formula & system & theory & ⁶⁹Ga quadrupolar coupling constant CQ [MHz] & atomic spin population (Voronoi partitioning) [electrons] \\
\hline
wurtzite gallium(III) nitride & complex of an indium dopant on a gallium site and a manganese dopant on a gallium site, charge -1, spin 5/2, about Cs symmetry, nucleus: Ga with 4 N at 1.90 to 1.96 Å, 3.16 Å from the atom with the most spin, mean of 2 alike & PBEsol on HSE06 geometries & -11.7 & 0.016 \\